Calculated properties

Calculations on the rhombohedral MoZr2HfC4(11-20) surface (#160) (film thickness 4.8 Å) with DFT-PBEsol (remark: doubtful) yield a mean density of states in a window of roughly ±0.2 eV centred on E_F of 0.487 states/eV per atom. Calculations on monoclinic CuAgCo (#12) with DFT-PBEsol yield a mean density of states in a window of roughly ±0.2 eV centred on E_F of 0.798 states/eV per atom, a spin polarisation near the Fermi level of -58.71 %, a G_VRH of 45.77 GPa, a Hill Young's modulus E_H of 125.2 GPa, a maximum site-projected spin moment of 1.630 μ_B and a polycrystalline Poisson's ratio ν (Hill average) of 0.367. With DFT-HSE06, we obtain for the monoclinic Mo2Ta2C3(010) surface (#12) (film thickness 6.2 Å) a mean density of states in a window of roughly ±0.2 eV centred on E_F of 0.435 states/eV per atom. Calculations on a thin (11-20)-oriented layer of CuCo3 (~7 Å thick ({110} of the parent cubic lattice)) with DFT-HSE06 yield a mean density of states in a window of roughly ±0.2 eV centred on E_F of 0.215 states/eV per atom, a spin polarisation near the Fermi level of 24.99 % and a maximum site-projected spin moment of 2.244 μ_B. With DFT-PBEsol, we obtain for orthorhombic Au2PdTi (#59) a mean density of states in a window of roughly ±0.2 eV centred on E_F of 0.605 states/eV per atom. Calculations on monoclinic CuNi2 (#15) with DFT-HSE06 (remark: doubtful: the cells may be in different spin or electronic states, so their differences needn't come from the stated change) yield a mean density of states in a window of roughly ±0.2 eV centred on E_F of 0.306 states/eV per atom, a spin polarisation near the Fermi level of -23.67 % and a maximum site-projected spin moment of 0.925 μ_B. With DFT-r2SCAN, we obtain for the monoclinic GeSiC(010) surface (#8) (film thickness 9.9 Å) (remark: doubtful: the cells may differ in a second way, such as a distortion that only some of them made, so their differences needn't come from the stated change) a mean density of states in a window of roughly ±0.2 eV centred on E_F of 0.149 states/eV per atom. Calculations on a thin (110)-oriented layer of Hf3SiN (thickness t ≈ 10 Å (ordered-cell indices)) with vdW-DF2 yield a mean density of states in a window of roughly ±0.2 eV centred on E_F of 0.708 states/eV per atom. With DFT-r2SCAN, we obtain for a thin (100)-oriented layer of InAg (≈13-Å-thick layer with the outermost In substituted by Al, indices in the ordered crystal's lattice basis) (remark: doubtful) a mean density of states in a window of roughly ±0.2 eV centred on E_F of 0.301 states/eV per atom. With DFT-PBEsol, we obtain for a thin (100)-oriented layer of FeMnYGe2 (ca. 8 Å thick, outermost manganese exchanged for copper) a mean density of states in a window of roughly ±0.2 eV centred on E_F of 0.786 states/eV per atom, a spin polarisation near the Fermi level of -14.54 % and a maximum site-projected spin moment of 1.906 μ_B. With DFT-HSE06, we obtain for the tetragonal RhTa5(110) surface (#123) (film thickness 6.9 Å) a mean density of states in a window of roughly ±0.2 eV centred on E_F of 0.812 states/eV per atom. Calculations on the orthorhombic NiSi(110) surface (#59) (film thickness 8.8 Å) with DFT-r2SCAN yield a mean density of states in a window of roughly ±0.2 eV centred on E_F of 0.236 states/eV per atom. With SOGGA, we obtain for a thin (110)-oriented layer of In2MgSr3 (thickness ≈ 9 Å) a mean density of states in a window of roughly ±0.2 eV centred on E_F of 1.028 states/eV per atom. Calculations on the (10-10) surface of Hf3IrAl3Si2 (P-62m) (17.0 Å film) with MGGAC yield a mean density of states in a window of roughly ±0.2 eV centred on E_F of 0.476 states/eV per atom. Calculations on a (110) film of Hf2Au3Cu (about 7 Å thick, with Pd for the outermost Au) with WC yield a mean density of states in a window of roughly ±0.2 eV centred on E_F of 0.584 states/eV per atom. With OFR2, we obtain for hexagonal AlRuZr4C2 (#187) a mean density of states in a window of roughly ±0.2 eV centred on E_F of 0.624 states/eV per atom. With DFT-PBEsol, we obtain for tetragonal SnIn2Rh2 (#127) a mean density of states in a window of roughly ±0.2 eV centred on E_F of 0.454 states/eV per atom. With HISS, we obtain for the hexagonal SnZrHf(10-10) surface (#189) (film thickness 20.0 Å) a mean density of states in a window of roughly ±0.2 eV centred on E_F of 0.444 states/eV per atom. Calculations on tetragonal Bi2RhCa (#129) with OFR2 yield a mean density of states in a window of roughly ±0.2 eV centred on E_F of 0.704 states/eV per atom. Calculations on the tetragonal AuPtW(100) surface (#129) (film thickness 6.9 Å) with TM yield a mean density of states in a window of roughly ±0.2 eV centred on E_F of 0.689 states/eV per atom. Calculations on the hexagonal CuBaSi(11-20) surface (#187) (film thickness 10.3 Å) with DFT-PBEsol yield a mean density of states in a window of roughly ±0.2 eV centred on E_F of 0.758 states/eV per atom. With optB86b-vdW, we obtain for the (110) surface of IrPdSi2 (P21/m) (8.8 Å film) a mean density of states in a window of roughly ±0.2 eV centred on E_F of 0.438 states/eV per atom. Calculations on MnFe2CoNi2 (P4mm) with DFT-PBEsol yield a mean density of states in a window of roughly ±0.2 eV centred on E_F of 0.970 states/eV per atom, a spin polarisation near the Fermi level of 9.78 %, a G_VRH of 125.3 GPa, a Hill Young's modulus E_H of 318.6 GPa, a C11 of 451.6 GPa and a C12 of 52.31 GPa. Calculations on cubic InAgAuY (#216) with DFT-HSE06 yield a mean density of states in a window of roughly ±0.2 eV centred on E_F of 0.294 states/eV per atom and a mean magnitude of the group velocity on the Fermi surface of 8.627 10⁵ m/s.